Computed values

- barium aluminum nitride Ba₃AlN₃ (No. 176), (0001) facet, 11.1 Å film: r²SCAN electron affinity (EA) 2.0 eV
- L12 FePd₃: HSE06 net magnetization 1.1 μ_B/atom; vs expt.: saturation moment per atom = 1 μB (Cu3Au type, approximate value)